Calculated properties

Within rev-vdW-DF2, Al₄Se₃SCl₄ in P3m1 is found to have a bulk modulus of 25 GPa.
Within r2SCAN, the (010) facet of YNb₂O₆ in C2/m (d_slab = 3.8 Å) is found to have a work function Φ of 3.6 eV.
Zr₈Sn in I4/mmm was studied in HISS, where its theoretical VBM–CBM gap equals 0.0 eV.
Mn replacing Si in Ge₂Si in P31m (site fraction 1/12) was studied in SCAN+rVV10 (remark: doubtful: the moment doesn't fit the electron count, so bands are partly filled on this k-mesh), where its total spin moment per cell equals 3.5 μB and its largest on-site spin moment equals 3.740 μB.
Y₃ScSi₆Ge₆ in Cm was studied in r2SCAN, where its mean atomic volume equals 19 Å3/atom.
Within PBEsol, the (010) facet of K₂HgTe₂ in C2/m (d_slab = 14.1 Å) is found to have an E_surf of 0.1 J/m².
A neutral Co vacancy in MnCo₂Ga₃ in P4/mmm (supercell size: 24 atoms, reference: pure elements) was studied in SevenNet-0 (machine-learned potential) (remark: doubtful: it relaxed to a cell whose proportions differ from the given one's by over 8%), where its ΔEf equals 0.2 eV.
Within PBEsol, the (100) facet of Zr₂PdAl₂ in P4/mbm (d_slab = 16.2 Å) is found to have a theoretical VBM–CBM gap of 0.0 eV.
Within r2SCAN, the (11-20) facet of Co₄Pd₂Ni in R3m (d_slab = 3.9 Å) is found to have a magnetic moment of 1.4 μB per atom.
Within r2SCAN, Ba replacing Y in KYSiS₄ in P2₁ (site fraction 1/4) is found to have a lattice constant a of 6.620 angstrom, a b-axis lattice constant of 6.531 angstrom, a c of 8.729 angstrom, a mean dopant–neighbour distance over the 7 closest atoms of 3.148 angstrom and a volume change per atom of 3.281 %.
Within v2-sregTM, a neutral O interstitial defect in Pb₃CdSn₂Te₆ in Pm (simulation box of 24 atoms) is found to have a DOS within ~0.4 eV of EF of 0.341 states/eV per atom.
Within r2SCAN+D3(BJ)-ATM, Cd replacing Zn in Ba₃Mg₂Zn in P4/mmm (site fraction 1/4) is found to have a DOS within ~0.4 eV of EF of 0.872 states/eV per atom.
Within PBEsol, a neutral Ba vacancy in Ba₃MgY₃Se₈ in R-3m (simulation box of 30 atoms) is found to have a DOS within ~0.4 eV of EF of 0.013 states/eV per atom.
Within LDA, Te replacing As (next to 4 In) in In₄Ga₃As₃Sb₄ in P1 (site fraction 1/6) (remark: doubtful: it includes the strain energy of another functional's geometry) is found to have a substitution energy E_sub of 0.3 eV.
wurtz-stannite Li₂CdGeO₄ was studied in r2SCAN, where its strong optical absorption onset E_onset at 10 μm⁻¹ equals 4.200 eV, its optical reflectance for 589 nm light equals 9.167 %, its n(589 nm) equals 1.869, its imaginary refractive index (589 nm) equals 0.000, its n(193 nm) equals 1.640 and its imaginary refractive index (193 nm) equals 0.563.
Within HSE06, Fe replacing Pb in alpha-PbO₂ in Pbcn (12.5% Fe-doped) is found to have a theoretical largest eigenvalue gap in the neighborhood of the Fermi level of 0.556 eV, a theoretical HOMO-LUMO gap of 0.556 eV, a total spin moment per cell of 4 μB and a largest on-site spin moment of 3.496 μB. Measurements on undoped PbO2 (β, P42/mnm) find an optical gap of 1.7 eV.
Within r2SCAN+rVV10+SOC, HfZrRuRh in F-43m (remark: doubtful) is found to have a Fermi-surface average of vF of 4.030 10⁵ m/s.
The (100) facet of Pb₃Sn₂S₄Se in I4mm (d_slab = 8.3 Å) was studied in r2SCAN, where its theoretical Eg^dir equals 1.068 eV.
Within r2SCAN+SOC, Pt substituting for Cu (next to 4 Al, 1 Cu and 3 Ni) in Ni3Cu3Al2 in R3m (1 in 12) is found to have a DOS within ~0.4 eV of EF of 0.529 states/eV per atom.
The (110) facet of VCr in Imma (d_slab = 5.8 Å) was studied in PBEsol, where its work function Φ equals 4.0 eV.
A neutral Co vacancy (site 4 of 4) in TiWCo8Al2 in P3m1 (36-atom cell) was studied in PBEsol, where its DOS within ~0.4 eV of EF equals 1.237 states/eV per atom, its spin polarization ratio near the Fermi energy equals -11.40 %, its total spin moment per cell equals 11.21 μB and its largest on-site spin moment equals 1.072 μB.
TaIrCuNi₃ in R3m was studied in HSE06, where its bulk modulus equals 258 GPa.
Within WC, a (110)-oriented film of SrSiAs₂ (thickness: approx. 10 Å, indexing: ordered cell, substitution: Sb for outermost As) is found to have a theoretical Eg^dir of 1.195 eV.
TiNb₁₀ in C2/m was studied in MS-PBEl, where its DOS within ~0.4 eV of EF equals 1.452 states/eV per atom.